Computed values

r2SCAN+rVV10 gives a 4-layer stack of GaS in AbbA CaaC AbbA BccB stacking (sites lettered from the bottom, anions in capitals) (remark: not checked against measurements) an interlayer binding energy per unit area per interface of 15.55 meV/Å^2, an electrostatic potential offset between vacuum plateaus (top minus bottom) of -10.3 mV and an out-of-plane polarization P_2D (positive upward) of -0.091 pC/m.